DFT results

DFT-r2SCAN run on LiTiPd6 in P4/mmm finished: magnetic moment = 0.00 μB per atom
r2SCAN+rVV10 run on ErCl3 in No. 194 (remark: 4f moments left out) finished: magnetic moment = 0.00 μB per atom